First-principles data

We ran r2SCAN with HSE06 band edges on V_Au in AgAuF4 (I4/mcm, no. 140) (in the growth limit that most favours this defect) (remark: further charges may be stable) and found that its formation energy in the +1 charge state with the Fermi level at the valence band maximum is 1.29 eV, its formation energy in the 0 charge state with the Fermi level at the valence band maximum is 1.55 eV, its formation energy in the -1 charge state with the Fermi level at the valence band maximum is 2.97 eV, its formation energy in the -2 charge state with the Fermi level at the valence band maximum is 5.02 eV and its formation energy in the -3 charge state with the Fermi level at the valence band maximum is 7.70 eV. When Al_Sn in kesterite-type Cu2ZnSnS4 is calculated with r2SCAN with HSE06 band edges, the acceptor ionization energy (0/-) is 0.06 eV and the (0/-) CTL below the CBM is 1.25 eV.